rutile F2Mg (space group P42/mnm, no. 136), yttrium-on-magnesium substitution (YMg) / r2SCAN (remark: this charge state isn't settled) / shortest Y–F bond length, q = 0 2.18 Å / Y displacement from the ideal lattice site, charge state 0 0.00 Å